We ran r2SCAN on HSE06 geometries on a pair made of B at the Si position and vanadium at the Si position in 4H-SiC (4H polytype, charge -1, spin 1/2, on the hexagonal site of Si and the quasi-cubic site of Si, about C1 symmetry, nucleus: C with 3 Si at 1.87 to 1.88 Å and 1 V at 2.02 Å, 2.02 Å from the atom with the most spin) and found that its net unpaired spin inside the atomic Voronoi polyhedron is -0.006 electrons.